Simulation summary

HSE06 (Psi4) predicts that the insertion of GeH(CH3) into H3Si-SiH3 has an energy of the insertion transition state relative to the free reactants of 12.74 kJ/mol, a ΔE$_r$ of -170.74 kJ/mol and a singlet–triplet splitting of the attacking species of 113.47 kJ/mol.

LDA (CP2K, unrelaxed, minimal basis) gives the Cu Σ5(210) grain boundary (structure 2) with C at interstitial site 1, O at interstitial sites 2 and 3, and C substituted at the loose site an area-specific resistance (ASR) of 1.093 fΩ m².

PET-MAD (a learned potential) gives the Cu Σ9(221) GB with S segregated to the spacious substitutional site a segregation energy per defect of -0.0848 eV, a γ$_{GB}$ of 0.805 J/m² and an excess volume ΔV/A of 0.985 Å.

r2SCAN (VASP, relaxed, force limit: 0.01) gives Ga substituting for Si in plane 3 (site 2, 4 Si neighbors) at the a-Ti$_{0.50}$Si$_{0.50}$/Si interface, sample 22 an E$_{seg}$ relative to the bulk of -0.412 eV, a change in n-type Schottky barrier height of 0.583 eV and a volume expansion caused by the dopant of 1.46 Å^3.

RPA (VASP, free layers: 2, layers: 4) predicts that O/Rh(111) at +2% strain has an adsorption energy E$_{ads}$ of O at 1/4 monolayer of -2.06 eV.

PET-MAD (a learned potential) predicts that Te migration along the O-Si⁴⁺-O path in amorphous SiO$_2$ (model C, around site 130, Si-O-Si angles 155° and 129°) has a formation energy with respect to the atom in crystalline silicon of 2.72 eV and an E$_{final}$ − E$_{initial}$ for the jump of 0.617 eV.

PET-MAD (a learned potential, unrelaxed) gives Sn substituting for Si in plane 5 (site 4, 4 Si neighbors) at the a-Ti$_{0.33}$Si$_{0.67}$/Si interface, sample 4 an E$_{seg}$ relative to the bulk of -0.0997 eV.

OrbMol (a learned potential, on PBE0 structures) predicts that F$_3$Si-OCF$_3$ + HCOF (exchange) has an E$_a$ of 1.361 eV and a ΔE$_r$ of -0.379 eV.

PET-MAD (a learned potential) predicts that oxygen on a monolayer of Pt on Pd on Au(111) at -2% strain has an adsorption energy E$_{ads}$ of O at 1/4 monolayer of -2.34 eV, an adsorption energy of oxygen on increasing the coverage from 1/4 to 1/2 ML of -1.74 eV, an energy of adsorption of additional oxygen from 1/2 up to 1 monolayer coverage of -0.733 eV and a perpendicular O vibrational frequency at 1/4 ML of 392 cm⁻¹.

PET-MAD (a learned potential) gives oxygen on a monolayer of Ru on Ir on Re(0001) at +8% strain an adsorption energy E$_{ads}$ of O at 1/4 monolayer of -4.53 eV, an adsorption energy of oxygen on increasing the coverage from 1/4 to 1/2 ML of -3.82 eV, an energy of adsorption of additional oxygen from 1/2 up to 1 monolayer coverage of -3.06 eV and a perpendicular O vibrational frequency at 1/4 ML of 381 cm⁻¹.

PET-MAD (a learned potential) gives a Σ3 (110) twist grain boundary in Mo with a vacancy at the tight site a segregation energy per defect of -0.265 eV, a γ$_{GB}$ of 2.46 J/m² and an excess volume ΔV/A of 0.533 Å.

LDA (CP2K, on a learned potential's structure) gives a (10$\bar{1}$1) grain boundary in ruthenium with oxygen occupying interstice 2 and replacing the host atom at the compressed site an area-specific resistance (ASR) of 0.9039 fΩ m².

PET-MAD (a learned potential) predicts that oxygen on Co(0001) at +2% strain has an adsorption energy E$_{ads}$ of O at 1/4 monolayer of -4.20 eV, an adsorption energy of oxygen on increasing the coverage from 1/4 to 1/2 ML of -3.50 eV, an energy of adsorption of additional oxygen from 1/2 up to 1 monolayer coverage of -2.36 eV and a perpendicular O vibrational frequency at 1/4 ML of 533 cm⁻¹.

CCSD(T) at the basis limit predicts that the insertion reaction of BCl with the H$_3$Si-Cl bond has a prereactive complex binding energy of 5.64 kJ/mol, an energy of the insertion transition state relative to the free reactants of 31.41 kJ/mol and a ΔE$_r$ of -228.42 kJ/mol.

PET-MAD (a learned potential) predicts that Cu Σ9(221) GB + V_Cu (loose site) has a segregation energy per defect of -1.14 eV, a γ$_{GB}$ of 0.915 J/m² and an excess volume ΔV/A of 0.326 Å.

PET-MAD (a learned potential) predicts that a Σ5(210) grain boundary in Ir with N in hole 1, in a 2-fold cell has a segregation energy per defect of -0.101 eV, a γ$_{GB}$ of 1.33 J/m² and an excess volume ΔV/A of 0.522 Å.

HSE06 (CP2K, on a learned potential's structure) gives the Si¹⁺–Si¹⁺–O migration pathway of S in Si(110)/SiO$_2$ interface model D (entry 17, r(Si–Si) = 2.40 Å, θ(Si–O–Si) = 128°) at ε = +4.0% an E$_{final}$ − E$_{initial}$ for the jump of 2.73 eV and a migration barrier of 4.11 eV.

HSE06 (VASP, on relaxed structures) predicts that a single Be hop via Si⁰-Si²⁺-O (Si(001)/SiO$_2$ interface, model A, entry no. 12, r(Si-Si) = 2.33 Å, θ(Si-O-Si) = 138°, strain ε = -3.5%) has an E$_{final}$ − E$_{initial}$ for the jump of -1.18 eV and a migration barrier of 0.378 eV.

HSE06 (our DFT code) predicts that oxygen on Be(0001) has an adsorption energy E$_{ads}$ of O at 1/4 monolayer of -3.90 eV, an adsorption energy of oxygen on increasing the coverage from 1/4 to 1/2 ML of -3.69 eV, an energy of adsorption of additional oxygen from 1/2 up to 1 monolayer coverage of -1.67 eV and a ΔΦ at 1/4 ML of 0.46 eV.

r2SCAN (our DFT code, on a learned potential's structure, coarse mesh) predicts that the Rh Σ19(331) grain boundary co-doped with H in interstitial position 2 and Si on the tight Rh site has a segregation energy per defect of -0.0598 eV.

LDA (CP2K, unrelaxed, minimal basis) gives the Rh Σ27(115) GB with F segregated to both the large- and small-volume substitutional sites an area-specific resistance (ASR) of 0.5623 fΩ m².

PET-MAD (a learned potential) predicts that O$_2$ interacting with the -2%-strained Nb(110) slab carrying 1/2 ML of chemisorbed oxygen has an O$_2$ dissociation barrier height of 0.00 eV and a dissociative adsorption energy of O$_2$ of -10.4 eV.

PET-MAD (a learned potential) predicts that O2 on a monolayer of Pt on Ir(111), with oxygen at 3/8 ML, beside the pair has an O$_2$ dissociation barrier height of 0.00 eV and a dissociative adsorption energy of O$_2$ of -1.06 eV.

PET-MAD (a learned potential) gives Tl hopping along Si¹⁺-Au(for O)-Si⁴⁺ at a Si(110)/SiO2 interface, model C (across 9: Si-O-Si 135°) with charge +1 an E$_{final}$ − E$_{initial}$ for the jump of -3.62 eV and a migration barrier of 0.174 eV.

r2SCAN (CP2K, on a learned potential's structure) gives the Ru (10$\bar{1}$3) grain boundary with C at interstitial site 1 an area-specific resistance (ASR) of 0.3819 fΩ m².

r²SCAN predicts that the ruthenium (20$\bar{2}$3) grain boundary containing interstitial oxygen (site 1), substitutional sulfur (loose site) and a host vacancy (tight site) has a segregation energy per defect of -2.23 eV, a γ$_{GB}$ of -0.305 J/m², an excess volume ΔV/A of 1.03 Å and an area-specific resistance (ASR) of 0.856 fΩ m².

PET-MAD (a learned potential) gives O$_2$ on an O-precovered Cu monolayer on Tc(0001) (1/2 ML O) an O$_2$ dissociation barrier height of 0.00 eV and a dissociative adsorption energy of O$_2$ of -1.70 eV.

r2SCAN (VASP) gives O/V/Fe/V(110) at -4.95% strain an adsorption energy E$_{ads}$ of O at 1/4 monolayer of -5.29 eV, an adsorption energy of oxygen on increasing the coverage from 1/4 to 1/2 ML of -4.22 eV and an energy of adsorption of additional oxygen from 1/2 up to 1 monolayer coverage of -3.13 eV.

r2SCAN (VASP, relaxed, force limit: 0.01, spin orbit: False) predicts that Sn substituting for Ge in plane 4 (site 5, 1 Ge and 3 Si neighbors) at the a-Ti$_{0.50}$(Si,Ge)0.50/Si$_{0.5}$Ge$_{0.5}$ interface, wide sample 3 has an E$_{seg}$ relative to the bulk of 0.0374 eV, a change in n-type Schottky barrier height of -0.00721 eV and a volume expansion caused by the dopant of 5.18 Å^3.

PET-MAD (a learned potential) predicts that a (10$\bar{1}$2) grain boundary in ruthenium with sulfur occupying interstice 2 and replacing the host atom at the compressed site has a segregation energy per defect of -0.874 eV and an excess volume ΔV/A of 1.61 Å.

r2SCAN (VASP, relaxed) gives Ga substituting for Ge in plane 3 (site 5, 2 Ge and 2 Si neighbors) at the a-Ti$_{0.50}$(Si,Ge)0.50/Si$_{0.5}$Ge$_{0.5}$ interface, wide sample 7 an E$_{seg}$ relative to the bulk of -0.204 eV, a change in n-type Schottky barrier height of 0.199 eV and a volume expansion caused by the dopant of -1.26 Å^3.

r2SCAN (our DFT code) gives O/Sc(0001) at -4% strain an adsorption energy E$_{ads}$ of O at 1/4 monolayer of -6.58 eV and a perpendicular O vibrational frequency at 1/4 ML of 335 cm⁻¹.